Calculated properties

r²SCAN gives CsO$_3$Cl (Pnma, no. 62) (+3.6% (001) biaxial strain) a m$_h$* (harmonic average over directions) of 4.987 m_e. rVV10 gives monoclinic ordered MoS0.5Se0.5Te (Cm) (strained +2.25% in shear between [100] and [010]) a m$_h$* (harmonic average over directions) of 1.454 m_e, a strain energy of 0.620 meV/atom and a shearing stress of 0.374 GPa. PBE+D4+U predicts that Cs$_2$CuAlBr$_6$ (Fm-3m, no. 225) (remark: doubtful) has a m$_h$* (harmonic average over directions) of 0.821 m_e. GGA-PBE predicts that TiSi$_2$O$_6$ (C2, no. 5) has a m$_h$* (harmonic average over directions) of 2.637 m_e. GGA-PBE gives Li2BiSbO6 (R3) a m$_h$* (harmonic average over directions) of 2.188 m_e. vdW-DF-C09 gives yavapaiite-type BaSnP$_2$O$_8$ (-4.5% uniaxial deformation along [010]) (remark: doubtful) a m$_h$* (harmonic average over directions) of 1.855 m_e. DFT-LDA predicts that BaSrTi2O6 (P4/mmm) (+3% biaxial strain in the (001) plane, other dimensions held) (remark: doubtful) has a m$_h$* (harmonic average over directions) of 1.165 m_e. WC predicts that natroxalate (NaCO2) (remark: doubtful) has a m$_h$* (harmonic average over directions) of 5.629 m_e. r2SCAN+D3(BJ) gives MgCdZn2O4 (Pm) (+3% shear strain between [100] and [010]) a m$_h$* (harmonic average over directions) of 0.720 m_e. PBE+D3 gives ordered AlP$_{0.25}$As$_{0.75}$ (Pc, no. 7) a m$_h$* (harmonic average over directions) of 0.253 m_e. r²SCAN gives Tl$_2$AuCuO$_2$ (C2/m, no. 12) a m$_h$* (harmonic average over directions) of 1.060 m_e, a G$_{Hill}$ of 5.04 GPa, a VRH-averaged elastic modulus E of 14.03 GPa, a Voigt-Reuss-Hill Poisson ratio ν$_{VRH}$ of 0.392 and a v$_L$ (polycrystal) of 1.788 km/s. GGA-PBE predicts that PbGeO$_2$ (P4/nmm, no. 129) (remark: doubtful) has a m$_h$* (harmonic average over directions) of 1.084 m_e. GGA-PBEsol gives nitratine (NaNO3) (R-3c) (+2.25% shear strain between [0001] and [11-20]) (remark: doubtful) a m$_h$* (harmonic average over directions) of 6.798 m_e. GGA-PBEsol gives La$_5$AlO$_9$ (P3m1, no. 156) (remark: doubtful) a m$_h$* (harmonic average over directions) of 7.572 m_e. r²SCAN predicts that zinc-blende ZnSe (F-43m) (+2.4% biaxial strain in the (001) plane) has a m$_h$* (harmonic average over directions) of 0.286 m_e, a strain energy of 5.784 meV/atom and a direction-averaged in-plane stress σ$_{ip}$ (positive for tension) of 1.831 GPa. Experimentally, unstrained ZnSe (F-43m) has a hole mass of 0.6 m_e (density-of-states). GGA-PBE predicts that CaSrTi2O6 (Pmm2) (-1.5% biaxial strain in the (001) plane, other dimensions held) (remark: doubtful) has a m$_h$* (harmonic average over directions) of 1.317 m_e. SCAN predicts that SrHfCO (P3m1, no. 156) has a m$_h$* (harmonic average over directions) of 1.449 m_e. rev-vdW-DF2 gives InScO$_3$ (P6$_3$/mmc, no. 194) (-0.75% (0001) biaxial strain) (remark: doubtful) a m$_h$* (harmonic average over directions) of 0.723 m_e. mBJ gives Cd4SeTe3 (Cm) (-2.4% biaxial strain in the (100) plane) a m$_h$* (harmonic average over directions) of 0.366 m_e. GLLB-SC gives tetragonal BaTiO3 (P4mm) (-4.5% uniaxial strain along [001]) (remark: doubtful) a m$_h$* (harmonic average over directions) of 1.775 m_e. DFT-LDA gives ZnBiAlS$_4$ (I-4, no. 82) a m$_h$* (harmonic average over directions) of 0.824 m_e. GGA-PBEsol gives Na$_6$SbAsO$_8$ (P23, no. 195) a m$_h$* (harmonic average over directions) of 3.979 m_e. GGA-PBE gives cubic Na$_2$MoO$_4$ a m$_h$* (harmonic average over directions) of 4.275 m_e. BLYP predicts that HfGeSi$_2$O$_8$ (P3m1, no. 156) (external pressure of 1.5 GPa) has a m$_h$* (harmonic average over directions) of 1.701 m_e. DFT-LDA gives CdZnSSe (P3m1, no. 156) (in the unit cell of HgZnSSe) a m$_h$* (harmonic average over directions) of 0.247 m_e. DFT-LDA predicts that ZrSiO4 (I41/a) (on the lattice of ZrGeO4) (remark: doubtful) has a m$_h$* (harmonic average over directions) of 1.545 m_e. BLYP predicts that HfSnO$_4$ (P-4m2, no. 115) has a m$_h$* (harmonic average over directions) of 1.775 m_e. GGA-PBEsol gives Y$_2$AgCuCl$_8$ (P-4, no. 81) (remark: doubtful) a m$_h$* (harmonic average over directions) of 3.481 m_e. GGA-PBE gives La3LuO6 (Cm) (remark: doubtful) a m$_h$* (harmonic average over directions) of 2.671 m_e. GGA-PBEsol predicts that MgMnF$_4$ (Cmmm, no. 65) (remark: doubtful) has a m$_h$* (harmonic average over directions) of 3.567 m_e. GGA-PBEsol gives Rb$_4$TiPtBr$_{12}$ (P-3m1, no. 164) (-0.8% (0001) biaxial strain) (remark: doubtful) a m$_h$* (harmonic average over directions) of 1.213 m_e. DFT-LDA gives ordered Ge$_{0.5}$Si$_{0.5}$O$_2$ (C2, no. 5) ((001) in-plane biaxial strain of +2.4%, no out-of-plane cell relaxation) (remark: doubtful) a m$_h$* (harmonic average over directions) of 3.248 m_e.